crystal & symmetry & case & method & remark & result & measured \\
\hline
Mg5ZnIn2 & C2/m & Cd substituting for In, 1 in 8 & GGA-PBEsol & - & energy of substitution 0.03 eV & - \\
ZrNb3Ru & R3m, rhombohedral & - & r²SCAN & - & DOS within ~0.4 eV of EF 0.835 states/eV per atom; mixing energy relative to Zr4Ru and Nb4Ru in the R-3m structure 79.67 meV per atom & - \\
Rh2NiAl3(110) slab & P4/mmm, tetragonal & film thickness 6.3 Å & r²SCAN & - & mean NN distance 2.494 angstrom; slab thickness between the outermost nuclei 4.315 angstrom; shortest interatomic contact 2.395 angstrom & - \\
FeCo4Ni7 & P-1, triclinic & - & HSE & doubtful: it includes the strain energy of another functional's geometry & formation energy per atom -0.12 eV per atom & - \\
AgCu4(110) slab & P4/mmm, tetragonal & film thickness 7.6 Å & HSE & - & computed energy gap 0.00 eV & - \\
Sc2Se3 & R-3c, rhombohedral & - & OFR2 & - & directionally averaged hole effective mass (harmonic mean) 0.335 mₑ & - \\
WTiO4 & - & (110) surface slab, ~7 Å slab cut parallel to {100} of the tetragonal parent structure, with Se occupying the outermost O sites & HSE & doubtful: this k-mesh is coarse for a metal & conduction band minimum below the vacuum level 5.10 eV & - \\
Sr2FeNbO6 & P21/c, monoclinic & - & r2SCAN+rVV10 & not the ground state; doubtful & directionally averaged hole effective mass (harmonic mean) 0.683 mₑ & - \\
LuPdSn & P31m, trigonal & Sc_Lu, site fraction 1/9 & GGA-PBEsol & - & energy of substitution 0.12 eV & - \\
Cs4AuHCl2 & P2/m, monoclinic & Br_Cl (site 1 of 2), site fraction 1/8 & r²SCAN & - & computed maximum gap around the Fermi energy 2.721 eV; computed HOMO-LUMO energy gap ΔEHL 2.721 eV & - \\
CaBi2O4(010) slab & Fdd2, orthorhombic & film thickness 8.9 Å & GGA-PBEsol & - & conduction band minimum below the vacuum level 2.65 eV & - \\
ScNi2Al2 & P4/nmm & (100) surface, 3.8 Å film & HSE12s & - & DOS within ~0.2 eV of EF 0.529 states/eV per atom & - \\
Mg4Rh5Ge(110) slab & P4/mmm, tetragonal & film thickness 6.5 Å & GGA-PBEsol & - & E_surf 1.71 J/m² & - \\
Ba2Cd2As3 & C2/m & neutral As vacancy (7-fold site), 42-atom cell, from the pure elements & SOGGA11 & doubtful: it includes the strain energy of another functional's geometry & energy of formation 2.27 eV & - \\
pyrochlore Gd2Sn2O7 & - & Si_O (next to 4 Gd), site fraction 1/28 & r²SCAN & - & net spin magnetization integrated over the cell 58 μB; maximum site-projected spin moment 6.934 μB & - \\
Ca3Cu2Ni2As4 & P-3m1, trigonal & Cu_As^0 (4-fold site), 33-atom host supercell, chemical potentials taken from the elemental phases & HSE & doubtful: it includes the strain energy of another functional's geometry & energy of formation 2.25 eV & - \\
TiCo2Si & - & (110) surface slab, thickness of about 8 Å, with substitution of the outermost Co by Rh & HSEsol & doubtful & net magnetic moment μ 0.32 μB/atom & - \\
CsVMo2O8(10-10) slab & P-3m1, trigonal & film thickness 4.9 Å & GGA-PBEsol & - & maximum site-projected spin moment 0.338 μB & - \\
LaPdIn2 & Cmcm & - & HSE & - & computed energy gap 0.00 eV & - \\
ZrAgCu & P-6m2, hexagonal & Sc_Zr, site fraction 1/12 & GGA-PBEsol & - & energy of substitution 0.04 eV & - \\
ordered Cd0.6Zn0.4Te & Cm, monoclinic & Ga_Cd (site 3 of 3), site fraction 1/9 & HSE03 & doubtful & net spin magnetization integrated over the cell 0.500 μB; maximum site-projected spin moment 0.113 μB & - \\
Sr2HgO2Br2 & C2/m, monoclinic & In_Hg, site fraction 1/4 & r2SCAN+D3(BJ)-ATM & - & net spin magnetization integrated over the cell 1 μB; maximum site-projected spin moment 0.201 μB & - \\
high-temperature hexagonal BaAl2O4 & - & - & DD-r2SCANH & - & computed maximum gap around the Fermi energy 7.422 eV; computed HOMO-LUMO energy gap ΔEHL 7.422 eV & BaAl2O4 (P63): band gap 5.8 eV (approximate) \\
ordered Mo0.5W0.5Ni3Ga2 & I4/mmm, tetragonal & - & MACE-MPA-0 (machine-learned potential) & - & K0 192 GPa & - \\